Simulation summary

Formula, Symmetry, System, Theory, Result
fluorite-type Sn2Pt, #225, +4.5% shear strain between [110] and [001], rev-vdW-DF2, density of states within about 0.2 eV of the Fermi level 0.385 states/eV per atom; mean Fermi velocity 8.472 10⁵ m/s; energy relative to the unstrained cell 3.950 meV/atom; shear stress 1.014 GPa
A15 RhCr3, -, -0.5% biaxial strain in the (001) plane, DFT-r2SCAN, "density of states within about 0.2 eV of the Fermi level 1.474 states/eV per atom; energy relative to the unstrained cell 1.002 meV/atom; mean in-plane stress, positive in tension -2.720 GPa"
Cu2NiTi, #11, -, DFT (LDA), density of states within about 0.2 eV of the Fermi level 0.695 states/eV per atom
FeIr6Cu, P4/mmm, -1.2% uniaxial strain along [110], DFT-HSE06, density of states within about 0.2 eV of the Fermi level 0.639 states/eV per atom; spin polarisation near the Fermi level -20.54 %; largest spin moment on one atom 3.606 μB
Ga2Y3SiGe, #8, -, DFT-r2SCAN, density of states within about 0.2 eV of the Fermi level 0.489 states/eV per atom
SnSi5C2, #25, -, SCAN+rVV10, density of states within about 0.2 eV of the Fermi level 0.240 states/eV per atom
TiHfSr2Se6, #99, -, WC, density of states within about 0.2 eV of the Fermi level 0.190 states/eV per atom
rutile-type tantalum(IV) oxide, -, -1.2% biaxial strain in the (110) plane, DFT (LDA), density of states within about 0.2 eV of the Fermi level 0.369 states/eV per atom